First-principles data

Within HSE06, Zn3InSnSe2 (R-3m) is found to have a theoretical band gap E_g of 0.00 eV.

Within LDA, Mo5Ta (Cmmm) (under 15 GPa) is found to have a theoretical band gap E_g of 0.00 eV.

Within HSE06, Be2Cd2STe3 (Pmm2) (on the lattice of Be2Hg2STe3) is found to have a theoretical band gap E_g of 1.90 eV.

SrBaSe2O6 (R-3) (uniaxial strain ε = +1% along [1-100]) was studied in r2SCANh, where its theoretical band gap E_g equals 5.49 eV.